Calculated properties

formula  system  functional  remark  result
gas-phase reaction TiCl3(NEtMe) → TiCl3(NHMe) + C2H4  -  ωB97M(2)//PBE0-D3(BJ)  not checked against measurements  activation enthalpy at 298 K (one step) 293.5 kJ/mol
gas-phase reaction P(NEt2)3 → PH(NEt2)2 + EtN=CHMe  -  r²SCAN-D4//PBE0-D3(BJ)  not checked against measurements  activation enthalpy at 298 K (one step) 232.1 kJ/mol
the gas-phase reaction InEt3 + HF → InEt2F + C2H6  -  CCSD(T)//PBE0-D3(BJ)  not checked against measurements; the reactants first form a complex; the barrier from the reactants' complex may be much higher  activation enthalpy at 298 K (one step, from separated reactants) 3.3 kJ/mol
gas-phase reaction Mo(NEtMe)5 → MoH(NEtMe)4 + MeN=CHMe  -  r²SCAN-D4//PBE0-D3(BJ)  not checked against measurements  activation enthalpy at 298 K (one step) 109.1 kJ/mol
gas-phase abstraction from MoO2Br2 by SiCl3 to form MoO2Br and SiBrCl3  -  ωB97M-V//ωB97X-D3(BJ)  this method missed its lab check on activation energies  activation enthalpy at 298 K (from separated reactants, doublet path) -15.3 kJ/mol
gas-phase reaction Al(CH3CH(CH2)CH3)2(MeCp) → Al(CH3CH(CH2)CH3)(MeCp)(CH3) + CH3CHCH2  -  RPBE//PBE0-D3(BJ)  the same calculation in ωB97M-V missed its lab check on main-group barriers; a bond opens before this saddle, over an unknown barrier  activation enthalpy at 298 K (one step) 147.4 kJ/mol
gas-phase reaction GeH3(SMe) → GeH2 + MeSH  -  r²SCAN-D4//PBE0-D3(BJ)  not checked against measurements; the saddle lies below the separated products  activation enthalpy at 298 K (one step) 176.6 kJ/mol
gas-phase reaction CH3CH2OH + cyclo[OSiH2OSiH2OSiH2OSiH2] → CH3CH2OSiH2OSiH2OSiH2OSiH2OH  second reactant: a molecular model of a siloxane ring of four Si; surface modeled: silica  PBE0-D3(BJ)//ωB97X-D3(BJ)  not checked against measurements  activation enthalpy at 298 K (from separated reactants, singlet path) 81.1 kJ/mol
the gas-phase addition Ta((CH3)3CN)(N(CH3)2)3 + CH3OH → Ta((CH3)3CNH)(N(CH3)2)3(CH3O)  -  PBE0-D3(BJ)//ωB97X-D3(BJ)  not checked against measurements  activation enthalpy at 298 K (from separated reactants, singlet path) -0.6 kJ/mol
gas-phase reaction WCl6 + HF → WFCl5 + HCl  -  ωB97M(2)//PBE0-D3(BJ)  not checked against measurements; the barrier from the reactants' complex may be much higher  activation enthalpy at 298 K (one step, from separated reactants) 83.8 kJ/mol
gas-phase reaction Hf(OtBu)4 + H2O → Hf(OH)(OtBu)3 + tBuOH  -  r²SCAN-D4//PBE0-D3(BJ)  not checked against measurements; the saddle lies below the separated products; the reactants first form a complex; the barrier from the reactants' complex may be much higher  activation enthalpy at 298 K (one step, from separated reactants) -20.0 kJ/mol
the gas-phase abstraction SiHCl3 + Cl → SiCl3 + HCl  -  PBE0-D3(BJ)//ωB97X-D3(BJ)  the same calculation in ωB97M-V missed its lab check on activation energies  activation enthalpy at 298 K (from separated reactants, doublet path) -5.1 kJ/mol
the gas-phase protolysis WOCl4 + (CH3)2NNH2 → WO(CH3N(CH3)NH)Cl3 + HCl  -  r²SCAN-D4//ωB97X-D3(BJ)  the same calculation in ωB97M-V missed its lab check on activation energies; the saddle lies below the separated products  activation enthalpy at 298 K (from separated reactants, singlet path) -33.7 kJ/mol
gas-phase reaction Nb(OiPr)5 → NbH(OiPr)4 + Me2CO  -  ωB97M(2)//PBE0-D3(BJ)  not checked against measurements; the saddle lies below the separated products  activation enthalpy at 298 K (one step) 153.4 kJ/mol
the gas-phase reaction MoBr4 + SiH4 → MoHBr3 + SiH3Br  -  ωB97M(2)//PBE0-D3(BJ)  not checked against measurements; oxidative addition wasn't searched  activation enthalpy at 298 K (one step, from separated reactants) 97.0 kJ/mol
gas-phase reaction Li(NEt2) → LiH + EtN=CHMe  -  ωB97M-V//PBE0-D3(BJ)  not checked against measurements; the saddle lies below the separated products  activation enthalpy at 298 K (one step) 84.5 kJ/mol; Gibbs energy of activation at 298 K and 1 bar (one step) 83 kJ/mol; Gibbs energy of activation at 500 K and 1 bar (one step) 81 kJ/mol; Gibbs energy of activation at 700 K and 1 bar (one step) 78 kJ/mol
gas-phase reaction Sb(NEtMe)3 + NH3 → Sb(NH2)(NEtMe)2 + HNEtMe  -  CCSD(T)//PBE0-D3(BJ)  not checked against measurements; the barrier from the reactants' complex may be much higher  activation enthalpy at 298 K (one step, from separated reactants) 76.9 kJ/mol
gas-phase oxidative addition Ir(EtCp) + HI → IrH(EtCp)I  -  PBE0-D3(BJ)//ωB97X-D3(BJ)  the same calculation in ωB97M-V missed its lab check on activation energies; strong spin-orbit coupling is left out  activation enthalpy at 298 K (from separated reactants, triplet path) -107.9 kJ/mol
gas-phase protolysis Ni(CH2CHCH2)Cp + HI → NiCpI + CH3CHCH2  -  PBE0-D3(BJ)//ωB97X-D3(BJ)  the same calculation in ωB97M-V missed its lab check on activation energies  activation enthalpy at 298 K (from separated reactants, triplet path) 57.8 kJ/mol
the gas-phase reaction Hf(tBu)Cl3 → HfHCl3 + Me2C=CH2  -  ωB97M-V//PBE0-D3(BJ)  not checked against measurements  activation enthalpy at 298 K (one step) 128.4 kJ/mol; Gibbs energy of activation at 298 K and 1 bar (one step) 129 kJ/mol; Gibbs energy of activation at 500 K and 1 bar (one step) 129 kJ/mol; Gibbs energy of activation at 700 K and 1 bar (one step) 128 kJ/mol
gas-phase reaction CH3CH2SH + Si(OH)3(Si(OH)3) → SiH(OH)3 + Si(OH)3(SCH2CH3)  second reactant: a molecular model of an oxygen vacancy, which is an Si-Si bond; surface modeled: silica  ωB97M-V//ωB97X-D3(BJ)  not checked against measurements  activation enthalpy at 298 K (from separated reactants, singlet path) 162.6 kJ/mol
gas-phase reaction SiCl3N(C(CH3)(NCH3))(CH3) → CH3NC(CH3)NCH2 + SiHCl3  -  CCSD(T)//PBE0-D3(BJ)  the same calculation in ωB97M-V missed its lab check on main-group barriers  activation enthalpy at 298 K (one step) 254.8 kJ/mol
gas-phase reaction MoO2Br2 + SiH4 → MoO2HBr + SiH3Br  -  r²SCAN-D4//PBE0-D3(BJ)  not checked against measurements  activation enthalpy at 298 K (one step, from separated reactants) 106.9 kJ/mol
MoO2Cl2 + HI → MoO(OH)Cl2I (addition, gas phase)  -  PW6B95-D3(BJ)//ωB97X-D3(BJ)  not checked against measurements  activation enthalpy at 298 K (from separated reactants, singlet path) 59.2 kJ/mol
MoO2Br2 + BCl3 → MoO(BCl2O)Br2Cl (addition, gas phase)  -  CCSD(T)//ωB97X-D3(BJ)  not checked against measurements; its basis overbinds saddles with such heavy atoms, so the barrier is probably too low  activation enthalpy at 298 K (from separated reactants, singlet path) 11.9 kJ/mol
the gas-phase abstraction RuCl4 + H → RuCl3 + HCl  -  CCSD(T)//ωB97X-D3(BJ)  the same calculation in ωB97M-V missed its lab check on activation energies; a ground state's spin is unsure; a far lower saddle may exist; its basis overbinds saddles with such heavy atoms, so the barrier is probably too low  activation enthalpy at 298 K (from separated reactants, doublet path) -136.9 kJ/mol
gas-phase reaction Mg(iPr-amd)2 + NH3 → Mg(NH2)(iPr-amd) + HiPr-amd  iPr-amd: N,N'-diisopropylacetamidinato  r²SCAN-D4//PBE0-D3(BJ)  not checked against measurements; the saddle lies below the separated products; the reactants first form a complex; the barrier from the reactants' complex may be much higher  activation enthalpy at 298 K (one step, from separated reactants) -21.6 kJ/mol
gas-phase reaction Si(CH3)3(OH) → Si(CH3)2(O) + CH4  -  PBE0-D3(BJ)  the same calculation in ωB97M-V missed its lab check on main-group barriers  activation enthalpy at 298 K (one step) 251.8 kJ/mol; activation entropy at 298 K and 1 bar (one step) -1 J/(mol K)
gas-phase reaction Sn(hmds)2 + NH3 → Sn(NH2)(hmds) + SiMe3(NHSiMe3)  hmds: bis(trimethylsilyl)amido  PBE0-D3(BJ)  not checked against measurements; the saddle lies below the separated products; the barrier from the reactants' complex may be much higher  activation enthalpy at 298 K (one step, from separated reactants) -0.4 kJ/mol; activation entropy at 298 K and 1 bar (one step, from separated reactants) -163 J/(mol K)
gas-phase reaction ZnMe(NEtMe) → ZnHMe + MeN=CHMe  -  ωB97M(2)//PBE0-D3(BJ)  not checked against measurements  activation enthalpy at 298 K (one step) 170.1 kJ/mol
the gas-phase reaction Ge(NMe2)4 → GeH(NMe2)3 + MeN=CH2  -  PBE0-D3(BJ)  not checked against measurements  activation enthalpy at 298 K (one step) 297.5 kJ/mol; activation entropy at 298 K and 1 bar (one step) 8 J/(mol K)
gas-phase reaction Al(CH3CH(CH3)O)(CH3)2 + Si(NH2)4 → Al(NHSi(NH2)3)(CH3)2 + CH3CH(CH3)OH  second reactant: a molecular model of an amino group; surface modeled: silicon nitride  r²SCAN-D4//ωB97X-D3(BJ)  not checked against measurements; the saddle lies below the separated products  activation enthalpy at 298 K (from separated reactants, singlet path) -43.6 kJ/mol